Calculated properties

When Ag3SeF2 [Immm] is calculated with SevenNet-0 (machine-learned potential) (remark: doubtful: it relaxed to a cell whose proportions differ from the given one's by over 8%), the bulk modulus is 51 GPa.
We ran DFT (PBEsol) on La2Pt2Si3Ge [Amm2] and found that its bulk modulus is 123 GPa.
When TiO [Fm-3m] is calculated with MACE-MPA-0 (machine-learned potential), the bulk modulus is 218 GPa.
We ran MACE-MPA-0 (machine-learned potential) on Ti6MoCo5 [Cmmm] and found that its bulk modulus is 175 GPa.
We ran r2SCAN meta-GGA on orthorhombic ordered Cs0.5Rb0.5BrF [Cmcm, no. 63] and found that its bulk modulus is 21 GPa.
When trigonal Ga2BP3 [P3m1, no. 156] is calculated with PET-OMat-S (machine-learned potential), the bulk modulus is 94 GPa.
We ran PET-OMat-S (machine-learned potential) on triclinic ordered Sc2Hf1.5Zr1.5Co2 [P-1, no. 2] and found that its bulk modulus is 88 GPa.
When orthorhombic CdHg2SeTe2 [Cmc2_1, no. 36] is calculated with DFT (PBEsol), the bulk modulus is 44 GPa.
We ran DFT (PBEsol) on trigonal Hf5NbC3 [P31m, no. 157] and found that its bulk modulus is 150 GPa.
We ran DFT (PBEsol) on tetragonal Sc2FePt [P4/mmm, no. 123] and found that its bulk modulus is 145 GPa.
When hexagonal Ti2RuAl3 [P6_3/mmc, no. 194] is calculated with MACE-MPA-0 (machine-learned potential), the bulk modulus is 139 GPa.
We ran PET-OMat-S (machine-learned potential) on orthorhombic Pt6CoAl2 [Fmmm, no. 69] and found that its bulk modulus is 199 GPa.
When Nb4CoIr3Pb4 [P-43m] is calculated with SevenNet-0 (machine-learned potential), the bulk modulus is 140 GPa.
When monoclinic ordered Sb2S1.5Te1.5 [P2/m, no. 10] is calculated with rVV10, the bulk modulus is 35 GPa.
We ran PET-MAD-S 1.6 (machine-learned potential) on monoclinic K2MgZrSe2S2 [P2/m, no. 10] and found that its bulk modulus is 47 GPa.
We ran DFT (PBEsol) on monoclinic PtNi6Zn2 [C2/m, no. 12] and found that its bulk modulus is 208 GPa.
When cubic Be6Mn8Si6O24SeS [P23, no. 195] is calculated with DFT (PBEsol) (remark: not the ground state), the bulk modulus is 123 GPa.
When monoclinic ordered ScTa0.5Nb0.5O4 [P2, no. 3] is calculated with MACE-MPA-0 (machine-learned potential), the bulk modulus is 162 GPa.
When tetragonal Ta3Nb4CN6 [I4mm, no. 107] is calculated with DFT (PBEsol), the bulk modulus is 336 GPa.
We ran PET-MAD-S 1.6 (machine-learned potential) on tetragonal Au5AgZn4 [P4/mmm, no. 123] and found that its bulk modulus is 104 GPa.
We ran r2SCAN meta-GGA on tetragonal ordered W2.5Mo0.5Al [P-4m2, no. 115] and found that its bulk modulus is 262 GPa.
When Zn2HgS3 [P1] is calculated with PET-MAD-S 1.6+D3(BJ) (machine-learned potential), the bulk modulus is 66 GPa.
When orthorhombic Y4Co2NiGa [Pmm2, no. 25] is calculated with PET-OMat-S (machine-learned potential), the bulk modulus is 72 GPa.
We ran SevenNet-l3i5 (machine-learned potential) on orthorhombic Ni2Pt2Ag5 [Immm, no. 71] and found that its bulk modulus is 122 GPa.